Bi7Zr10 [P-31m] was studied in DFT (r2SCAN), where its plasma frequency equals 2.02 eV, its Fermi-surface rms average of vF equals 2.40 ×10⁵ m/s, its resistivity–mean free path product (ρλ) equals 32.7 ×10⁻¹⁶ Ω m², its lowest Drude plasma frequency equals 1.89 eV, its maximum Drude plasma frequency equals 2.24 eV and its ρλ product along the best axis equals 28.8 ×10⁻¹⁶ Ω m².

Fe5GeNi6 [Immm] was studied in DFT (r2SCAN), where its local magnetic moment on Ge equals -0.03 Bohr magnetons.